La$_2$(HPO$_3$)$_3$·2H$_2$O in P$\bar{1}$ | DFT-r2SCAN | La RMS displacement per axis at 0 K: 0.036 Å | H RMS displacement per axis at 0 K: 0.148 Å | P RMS displacement per axis at 0 K: 0.046 Å | O RMS displacement per axis at 0 K: 0.069 Å
Mg2SiSe4 in I-42m | r2SCAN+rVV10 | Mg RMS displacement per axis at 0 K: 0.062 Å | Si RMS displacement per axis at 0 K: 0.050 Å | Se RMS displacement per axis at 0 K: 0.048 Å